Simulation summary

r²SCAN gives a-InGaZnO (In:Ga:Zn = 2:1:2) with one O atom replaced by N (at an O site originally bonded to Ga at 1.90 Å, In at 2.04 Å, In at 2.11 Å) (remark: a learned potential made the glass; not checked against measurements, and a related check on crystals missed; one site in one model) a reaction energy of filling the O vacancy (negative if favourable) (from ½N2, charge 0 when empty and -1 when filled, Fermi level at the conduction band minimum) of 0.85 eV and a reaction energy of filling the O vacancy (negative if favourable) (from ½N2, charge +2 when empty and -1 when filled, Fermi level at the conduction band minimum) of 1.36 eV.
HISS gives N on O's site in amorphous Ga2O3 (at an O site originally bonded to Ga at 1.83 Å, Ga at 1.93 Å, Ga at 1.95 Å) (remark: a learned potential made the glass; not checked against measurements, and a related check on crystals missed; one site in one model) a reaction energy of filling the O vacancy (negative if favourable) (from ½N2, charge 0 when empty and -1 when filled, Fermi level at the conduction band minimum) of -1.96 eV and a reaction energy of filling the O vacancy (negative if favourable) (from ½N2, charge +2 when empty and -1 when filled, Fermi level at the conduction band minimum) of -4.07 eV.
DD-PBE0 predicts that F-doped amorphous In-Zn-O (one F_O, In:Zn = 1:1) (at an O site originally bonded to Zn at 1.86 Å, Zn at 1.88 Å, In at 2.07 Å) (remark: a learned potential made the glass; not checked against measurements; one site in one model) has a reaction energy of filling the O vacancy (negative if favourable) (from ½F2, charge 0 when empty and +1 when filled, Fermi level at the conduction band minimum) of -3.76 eV and a reaction energy of filling the O vacancy (negative if favourable) (from ½F2, charge +2 when empty and +1 when filled, Fermi level at the conduction band minimum) of -5.18 eV.
DD-PBE0 predicts that a-InGaZnO (In:Ga:Zn = 3:2:1) with one O atom replaced by F (at an O site originally bonded to Ga at 1.84 Å, In at 2.08 Å, In at 2.11 Å) (remark: a learned potential made the glass; not checked against measurements; one site in one model) has a reaction energy of filling the O vacancy (negative if favourable) (from ½F2, charge 0 when empty and +1 when filled, Fermi level at the conduction band minimum) of -4.26 eV and a reaction energy of filling the O vacancy (negative if favourable) (from ½F2, charge +2 when empty and +1 when filled, Fermi level at the conduction band minimum) of -4.34 eV.